Computed values

- wurtzite GaN in P63mc, Cd on Ga's site next to Sn on Ga's site, charge +1, spin 1/2, about Cs symmetry, nucleus: Ga with 4 N at 1.94 to 1.95 Å, 4.35 Å from the atom with the most spin, mean of 2 alike: hybrid DFT (HSE06) ⁶⁹Ga quadrupole coupling constant 2.84 MHz, EFG asymmetry parameter η 0.72, N↑ − N↓ in the atom's Voronoi cell 0.000 electrons, s-projected spin magnetization within the atom's PAW sphere -0.001 electrons, d-projected spin magnetization within the atom's PAW sphere 0.001 electrons